First-principles data

formula, space group, functional, remark, result
tetragonal Sr2CaRh4Sb3, "P-4m2, tetragonal", DFT-r2SCAN, "metallic, and in good metals electrons carry most of the heat", bulk over shear modulus 3.09; longitudinal sound speed 4.23 km/s; transverse sound speed 2.01 km/s; mean sound speed 2.26 km/s; Debye temperature 239 K; minimum lattice thermal conductivity 0.58 W/(m K)
tetragonal Ta5Mo4Co, "P4/mmm, tetragonal", DFT-r2SCAN, -, net magnetic moment 0.12 μB per atom
cubic NaAg3HfSe4, "P-43m, cubic", DFT-HSE06, -, calculated band gap 2.14 eV
tetragonal La2Ni3CuSn4, "P-4m2, tetragonal", DFT-r2SCAN, -, volume 20.5 Å³ per atom
orthorhombic SrCuSi2, "Pnma, orthorhombic", DFT-r2SCAN, -, absorption of a small sphere in water (400 to 700 nm) 13 μm²/μm³; absorption of a small sphere in water (700 to 1350 nm) 7.3 μm²/μm³
trigonal CsRbZn2Sb2, "P-3m1, trigonal", r2SCAN+rVV10, -, mean electron effective mass 0.41 electron masses
orthorhombic Y2Ga3Si, "Pmm2, orthorhombic", DFT-r2SCAN, -, interband ε2 (3 eV) 14; interband ε2 (5 eV) 9.7
tetragonal Zr2TiSi2, "P4/mbm, tetragonal", DFT-r2SCAN, -, volume 17.8 Å³ per atom
tetragonal Fe3Co5, "P4/mmm, tetragonal", DFT-r2SCAN, -, states at the Fermi level 0.76 per eV per atom
CrSbO4, I-4m2, r2SCAN+U, -, largest spin moment within a sphere 2.45 μB
CaY2Bi2, P4/mbm, r2SCAN+rVV10, -, calculated band gap 0.00 eV
monoclinic Sc2Pt2GaGe3, "Cm, monoclinic", DFT-r2SCAN, -, states at the Fermi level per eV per atom of its element (Sc 3d) 0.36; states at the Fermi level per eV per atom of its element (Pt 5d) 0.12; states at the Fermi level per eV per atom of its element (Ga 4s) 0.040; states at the Fermi level per eV per atom of its element (Ga 4p) 0.18; states at the Fermi level per eV per atom of its element (Ge 4s) 0.018; states at the Fermi level per eV per atom of its element (Ge 4p) 0.14